Computed values

According to DFT-PBEsol, α-SrSi2 (biaxial ε_∥ = +0.75%, (001) plane) has an energy relative to the unstrained structure of 0.532 meV per atom and an average in-plane stress (σ_xx + σ_yy)/2 (tensile > 0) of 0.583 GPa.

According to DFT-PBE, ordered Mg0.5Zn0.5O (space group Pm, no. 6) (biaxial ε_∥ = -1.5%, (001) plane) has a distance from Mg to its farthest first-shell neighbor of 1.993 angstrom and a strain perpendicular to the (001) plane of 1.540 %.